Computed values

DD-PBE0 gives O_i defect in amorphous In-Zn oxide, cation ratio In:Zn = 1:1 (at a site where it rests at charge 0 as a peroxide ion, with O bonded to Zn at 1.94 Å, In at 2.22 Å, Zn at 2.38 Å, and O bonded to Zn at 1.95 Å, In at 2.28 Å, Zn at 2.47 Å) (remark: a learned potential made the glass; not checked against measurements, and a related check on crystals missed; one site in one model) a transition level below conduction band (0/-2) of 0.80 eV and a transition level above valence band (0/-2) of 1.86 eV.

HSE06 (relaxed in HSE06) predicts that amorphous indium gallium oxide (1:2 In:Ga) with one O replaced by N (at an O site originally bonded to Ga at 1.79 Å, Ga at 1.83 Å) (remark: a learned potential made the glass; not checked against measurements, and a related check on crystals missed; one site in one model) has a transition level below conduction band (+1/0) of 0.83 eV, a transition level below conduction band (0/-1) of 1.04 eV, a transition level above valence band (+1/-1) of 2.15 eV, a transition level above valence band (+1/0) of 2.26 eV and a transition level above valence band (0/-1) of 2.05 eV.